Computed values

r2SCAN gives Ni5SiAs (No. 123) (uniaxially strained by +1% along [001]) a minimum optical phonon frequency ω_min at the Γ point (imaginary modes negative) of 147.6 cm-1.
PBEsol gives ordered GaP0.8Sb0.2 (No. 119) a minimum optical phonon frequency ω_min at the Γ point (imaginary modes negative) of 51.16 cm-1.
LDA gives BaSeS (No. 63) a minimum optical phonon frequency ω_min at the Γ point (imaginary modes negative) of -36.35 cm-1.
PBEsol predicts that CsK2Br3 (No. 71) has a minimum optical phonon frequency ω_min at the Γ point (imaginary modes negative) of 41.75 cm-1, a mean electronic dielectric constant ε∞ of 2.636 and a long-wavelength index of refraction (isotropic average) of 1.624.
PET-MAD-S 1.6 (machine-learned potential) predicts that MoPt (No. 51) (uniaxially strained by +1% along [001]) has a minimum optical phonon frequency ω_min at the Γ point (imaginary modes negative) of 88.96 cm-1.
PET-OMat-S (machine-learned potential) predicts that LuAl2Si2 (P-3m1) has a minimum optical phonon frequency ω_min at the Γ point (imaginary modes negative) of 144.6 cm-1.
bond-order (force field) gives ordered CdSe0.6Te0.4 (No. 160) a minimum optical phonon frequency ω_min at the Γ point (imaginary modes negative) of 31.14 cm-1.
PET-OMat-S (machine-learned potential) gives HfMnPdRh (No. 216) a minimum optical phonon frequency ω_min at the Γ point (imaginary modes negative) of 113.2 cm-1.
r2SCAN predicts that wolframite-type gallium niobate has a minimum optical phonon frequency ω_min at the Γ point (imaginary modes negative) of 138.3 cm-1, an orientation-averaged phonon thermal conductivity at 300 K of 7.657 W m-1 K-1 and an isotropic average of the lattice thermal conductivity tensor at 300 K in the absence of isotopic disorder of 7.676 W m-1 K-1.
PBEsol gives Pb2Fe2OS2F2 (No. 139) (ε_biax = -2% in the (001) plane) a minimum optical phonon frequency ω_min at the Γ point (imaginary modes negative) of 48.01 cm-1.
PBEsol gives Ca2GaSn (No. 123) a minimum optical phonon frequency ω_min at the Γ point (imaginary modes negative) of 30.84 cm-1.
r2SCAN predicts that Ga4SiO8 (No. 12) (ε_biax = +4.5% in the (001) plane) has a minimum optical phonon frequency ω_min at the Γ point (imaginary modes negative) of -77.28 cm-1, a mean electronic dielectric constant ε∞ of 3.600 and a long-wavelength index of refraction (isotropic average) of 1.897.
EAM (force field) predicts that Ni3Pb (P63/mmc) (remark: doubtful: it relaxed to a cell whose proportions differ from the given one's by over 8%) has a minimum optical phonon frequency ω_min at the Γ point (imaginary modes negative) of 59.39 cm-1.
LDA gives LiCu2Si (No. 225) (P = 15 GPa) a minimum optical phonon frequency ω_min at the Γ point (imaginary modes negative) of 184.8 cm-1.
PBEsol gives CoPt3Al4 (No. 146) (P = 4.5 GPa) a minimum optical phonon frequency ω_min at the Γ point (imaginary modes negative) of 102.8 cm-1.
r2SCAN gives L12 VIr3 (P = 9 GPa) a minimum optical phonon frequency ω_min at the Γ point (imaginary modes negative) of 128.6 cm-1.
HISS predicts that HfSe (No. 194) has a minimum optical phonon frequency ω_min at the Γ point (imaginary modes negative) of 118.7 cm-1.
MACE-MPA-0 (machine-learned potential) predicts that GdCuOSe (P4/nmm) has a minimum optical phonon frequency ω_min at the Γ point (imaginary modes negative) of 43.17 cm-1.
HISS predicts that MoPt2 (No. 71) (ε_biax = +1.6% in the (100) plane) has a minimum optical phonon frequency ω_min at the Γ point (imaginary modes negative) of 108.7 cm-1.
PBEsol gives VSi (Pnma) a minimum optical phonon frequency ω_min at the Γ point (imaginary modes negative) of 191.9 cm-1.
PBEsol predicts that Cs2Ga2As2O (C2/m) (+4.5% shear strain between [100] and [010]) has a minimum optical phonon frequency ω_min at the Γ point (imaginary modes negative) of 49.67 cm-1.
PET-OMAD-S (machine-learned potential) gives Ge3C (No. 164) a minimum optical phonon frequency ω_min at the Γ point (imaginary modes negative) of 57.74 cm-1.
MACE-MPA-0 (machine-learned potential) gives Ag3Pt5 (No. 38) a minimum optical phonon frequency ω_min at the Γ point (imaginary modes negative) of 43.62 cm-1.
MACE-MPA-0 (machine-learned potential) gives Nb2WO8 (No. 8) a minimum optical phonon frequency ω_min at the Γ point (imaginary modes negative) of 13.48 cm-1.